DFT results

| Crystal | Space group | System | Functional | Substitution energy [eV] |
|---|---|---|---|---|
| Au4AgCu2 | Pbam | substitutional Pd on the Au site (12-fold site), 1 out of 16 | SevenNet-0 (machine-learned potential) | -0.16 |